| compound | method | shortest nearest-neighbor distance across the interface [Å] | potential step due to the interface dipole [eV] |
|---|---|---|---|
| Pd$_{7}$Se$_{2}$(001) [P2$_{1}$/c] on top of Bi$_{2}$GeO$_{5}$(100) [Cmc2$_{1}$] | r²SCAN+rVV10 | 2.17 | -0.522 |
| TbHg(100) [Pm$\bar{3}$m] on top of LiCl(100) [Fm$\bar{3}$m] | r²SCAN+rVV10 | 2.81 | 1.13 |